Crystal & Space group & Case & Functional & Density of states within about 0.4 eV of the Fermi level [states/eV per atom] \\
\hline
NbS$_{6}$Se$_{4}$Sn$_{4}$ & P3m1 & chlorine incorporated on the sulfur sublattice (site 2 of 6), 1 in 24 & r2SCAN+D3(BJ) & 0.238 \\
Cu$_{6}$NbTe$_{8}$W & P$\bar{4}$m2 & neutral native tellurium interstitial, 32-atom cell & hybrid DFT (HSE06) & 0.142 \\